DFT results

LAK ΔSCF on r²SCAN geometries run on non-crystalline In-Zn oxide of metal composition In:Zn = 1:5, defect-free (remark: such values missed their lab check; a learned potential made the glass) finished: shift in mean EB(O 1s) − EB(Zn 2p) with respect to crystalline ZnO, largest of 6 quenched samples = -0.35 eV, sample-to-sample variation (1σ) of the shift in the average O 1s minus Zn 2p binding-energy separation for 6 quenched samples = 0.08 eV